Simulation summary

Within r2SCAN+rVV10, monoclinic Ga2SiI8 (C2/m, No. 12) is found to have a density of 4.40 g/cm³, a signed distance to the hull of all other phases (positive above) of 91 meV/atom and an E_coh per atom of 2.45 eV per atom. monoclinic zinc tantalum vanadium oxide (Zn2Ta2VO8) (C2/c, No. 15) was studied in r2SCAN+rVV10, where its density equals 7.67 g/cm³, its signed distance to the hull of all other phases (positive above) equals 41 meV/atom and its E_coh per atom equals 6.23 eV per atom. AlB2-type TaB2 (P6/mmm, No. 191) was studied in DFT-PBEsol, where its density equals 12.42 g/cm³, its signed distance to the hull of all other phases (positive above) equals 33 meV/atom and its DOS at E_F equals 0.32 per eV per atom. As measured, it has a density of 12.58 g/cm³. Within r2SCAN+rVV10, Rb2Se2O5 (P1) is found to have a density of 3.86 g/cm³, a signed distance to the hull of all other phases (positive above) of -4 meV/atom and an E_coh per atom of 3.74 eV per atom. rhombohedral scandium molybdenum oxide (Sc3MoO6) (R-3, No. 148) was studied in DFT-r2SCAN, where its density equals 4.53 g/cm³, its signed distance to the hull of all other phases (positive above) equals 73 meV/atom and its E_coh per atom equals 6.77 eV per atom. Within DFT-r2SCAN, tetragonal thallium nickel sulfide (TlNi2S2) (I4/mmm, No. 139) is found to have a density of 6.97 g/cm³, a signed distance to the hull of all other phases (positive above) of 55 meV/atom, an E_coh per atom of 3.85 eV per atom and a DOS at E_F of 0.66 per eV per atom. tetragonal Co9Ge4B2 (I-42m, No. 121) was studied in DFT-r2SCAN, where its density equals 8.73 g/cm³, its signed distance to the hull of all other phases (positive above) equals 25 meV/atom, its E_coh per atom equals 4.80 eV per atom and its DOS at E_F equals 0.40 per eV per atom. Mo6GaGe (Pm-3) was studied in DFT-r2SCAN, where its density equals 9.91 g/cm³, its signed distance to the hull of all other phases (positive above) equals -10 meV/atom, its E_coh per atom equals 5.24 eV per atom and its DOS at E_F equals 0.50 per eV per atom. Within DFT-r2SCAN, orthorhombic sodium erbium titanium oxide (NaErTi2O6) (Pmc21, No. 26) is found to have a density of 5.81 g/cm³ and a signed distance to the hull of all other phases (positive above) of -33 meV/atom. trigonal ruthenium boride (Ru36B) (P-3m1, No. 164) (spin-restricted) was studied in DFT-r2SCAN, where its density equals 12.26 g/cm³, its E_coh per atom equals 6.27 eV per atom and its DOS at E_F equals 0.81 per eV per atom. tetragonal cadmium beryllium sulfide (Cd4BeS5) (I-4, No. 82) was studied in r2SCAN+rVV10, where its density equals 4.60 g/cm³, its signed distance to the hull of all other phases (positive above) equals 21 meV/atom and its E_coh per atom equals 3.31 eV per atom. tetragonal Li11Sr intermetallic (I41/amd, No. 141) was studied in DFT-r2SCAN, where its density equals 0.93 g/cm³, its signed distance to the hull of all other phases (positive above) equals 9 meV/atom, its E_coh per atom equals 1.59 eV per atom and its DOS at E_F equals 0.52 per eV per atom. Within DFT-r2SCAN, tetragonal hafnium iron germanide (HfFe4Ge2) (P42/mnm, No. 136) is found to have a density of 9.30 g/cm³, a signed distance to the hull of all other phases (positive above) of 97 meV/atom, an E_coh per atom of 4.87 eV per atom and a DOS at E_F of 0.62 per eV per atom. rhombohedral lithium thallium chloride (Li3TlCl6) (R3, No. 146) was studied in DFT-r2SCAN, where its density equals 3.42 g/cm³, its signed distance to the hull of all other phases (positive above) equals 11 meV/atom and its E_coh per atom equals 3.04 eV per atom. Within DFT-r2SCAN, rhombohedral potassium cadmium zinc phosphide (KCd2Zn2P3) (R-3m, No. 166) is found to have a density of 4.52 g/cm³, a signed distance to the hull of all other phases (positive above) of -6 meV/atom and an E_coh per atom of 2.38 eV per atom. Within r2SCAN+U, CaMnTeO6 (P312) is found to have a density of 4.74 g/cm³ and a signed distance to the hull of all other phases (positive above) of -67 meV/atom.